Compound; Symmetry; Method; Volume per atom [A^3/atom]
HgLu₂F₈; Ama2; hybrid DFT (HSE06); 16.4